DFT results

Formula; Space group; Case; Functional; Result
YNbP2; R-3m; on the lattice of YHfP2; r2SCAN; "mean distance to the nearest neighbour 2.672 Å; mean distance from the Nb site to its 6 nearest neighbours 2.623 Å"
nickel monosilicide; Imma; fixed NiAl cell; PBEsol; "mean distance to the nearest neighbour 2.451 Å; mean distance from the Si site to its 12 nearest neighbours 2.568 Å"
NbTaV; Imma; +4.5% [100]/[001] shear strain; r2SCAN; "mean distance to the nearest neighbour 2.701 Å; shortest distance from Nb to its first shell of neighbours 2.975 Å; longest distance from Nb to its first shell of neighbours 3.263 Å"
rutile stannic oxide; P42/mnm; +3% [100]/[001] shear strain; r2SCAN; "mean distance to the nearest neighbour 2.058 Å; shortest distance from Sn to its first shell of neighbours 2.058 Å; longest distance from Sn to its first shell of neighbours 2.082 Å"
ordered LiHgP0.5Sb0.5; R3m; -1.5% strain along [1-100], no Poisson relaxation; r2SCAN; "mean distance to the nearest neighbour 2.664 Å; shortest distance from Hg to its first shell of neighbours 2.608 Å; longest distance from Hg to its first shell of neighbours 3.145 Å"
PtZnF6; R-3; on the lattice of PtHgF6; r2SCAN; "mean distance to the nearest neighbour 1.973 Å; mean distance from the Zn site to its 6 nearest neighbours 2.059 Å"
MgTiPdIn; F-43m; fixed MgScPdIn cell; r2SCAN; "mean distance to the nearest neighbour 2.918 Å; mean distance from the Ti site to its 8 nearest neighbours 2.918 Å"
ordered GaP0.75As0.25; R-3m; fixed In4P3As cell; PBEsol; "mean distance to the nearest neighbour 2.645 Å; mean distance from the Ga site to its 6 nearest neighbours 2.763 Å"
ordered Rb0.25K0.5Na0.25Br; P2/m; fixed RbK2NaI4 cell; r2SCAN; "mean distance to the nearest neighbour 3.449 Å; mean distance from the Br site to its 6 nearest neighbours 3.521 Å"
Ti2Sn; I4/mmm; +1.2% shear strain between [001] and [100]; r2SCAN; "mean distance to the nearest neighbour 2.855 Å; shortest distance from Sn to its first shell of neighbours 2.890 Å; longest distance from Sn to its first shell of neighbours 2.993 Å"
barium monoaluminate; P6322; +1.8% [1-100]/[0001] shear strain; r2SCAN; "mean distance to the nearest neighbour 1.899 Å; shortest distance from Ba to its first shell of neighbours 2.812 Å; longest distance from Ba to its first shell of neighbours 3.097 Å"
TaNbCo3Ag; R3m; fixed TaNbCo3Cu cell; r2SCAN; "mean distance to the nearest neighbour 2.478 Å; mean distance from the Ag site to its 6 nearest neighbours 2.355 Å"
In3Ga3Sb2P4; Cm; (001) in-plane biaxial strain of +1.6%, no out-of-plane cell relaxation; r2SCAN; "mean distance to the nearest neighbour 2.498 Å; shortest distance from Sb to its first shell of neighbours 2.627 Å; longest distance from Sb to its first shell of neighbours 2.852 Å"
LiCuAl2S4; I-4; fixed LiCuAl2Se4 cell; r2SCAN; "mean distance to the nearest neighbour 2.388 Å; mean distance from the S site to its 4 nearest neighbours 2.442 Å"
ordered Cd0.75Zn0.25S0.75Te0.25; P3m1; (0001) in-plane biaxial strain of +3%, no out-of-plane cell relaxation; r2SCAN; "mean distance to the nearest neighbour 2.546 Å; shortest distance from Zn to its first shell of neighbours 2.344 Å; longest distance from Zn to its first shell of neighbours 2.562 Å"
SrCuZnGa2; I-4m2; on the lattice of SrAuZnGa2; r2SCAN; "mean distance to the nearest neighbour 2.731 Å; mean distance from the Cu site to its 4 nearest neighbours 2.561 Å"
Sr4Te3; R-3m; +2% strain along [11-20], no Poisson relaxation; r2SCAN; "mean distance to the nearest neighbour 3.342 Å; shortest distance from Te to its first shell of neighbours 3.334 Å; longest distance from Te to its first shell of neighbours 3.371 Å"
ordered In0.5Ga0.5Se0.75Te0.25; Cm; (100) in-plane biaxial strain of +2%, no out-of-plane cell relaxation; r2SCAN+D3(BJ); "mean distance to the nearest neighbour 2.557 Å; shortest distance from Ga to its first shell of neighbours 2.473 Å; longest distance from Ga to its first shell of neighbours 2.672 Å"
CdPbF6; R-3; -; r2SCAN; "mean distance to the nearest neighbour 2.095 Å; lattice constant c 15.33 Å; mean distance from the Pb site to its 6 nearest neighbours 2.077 Å"
ordered In0.4Al0.6P0.4Sb0.6; R3m; fixed In2Al3As2Sb3 cell; r2SCAN; "mean distance to the nearest neighbour 2.589 Å; mean distance from the P site to its 4 nearest neighbours 2.583 Å"
ZnIr2S4; Fd-3m; on the lattice of ZnIr2Se4; r2SCAN; "mean distance to the nearest neighbour 2.472 Å; mean distance from the S site to its 4 nearest neighbours 2.488 Å"
CuAg; P-6m2; on the lattice of PtAg; r2SCAN; "mean distance to the nearest neighbour 2.788 Å; mean distance from the Cu site to its 12 nearest neighbours 2.836 Å"
mercury oxide; Pm-3n; fixed CdO cell; r2SCAN; "mean distance to the nearest neighbour 2.198 Å; mean distance from the Hg site to its 4 nearest neighbours 2.198 Å"
ordered HgSi0.25Ge0.75Te; P3m1; (0001) in-plane biaxial strain of -2.25%, no out-of-plane cell relaxation; r2SCAN; "mean distance to the nearest neighbour 2.801 Å; shortest distance from Te to its first shell of neighbours 2.713 Å; longest distance from Te to its first shell of neighbours 2.848 Å"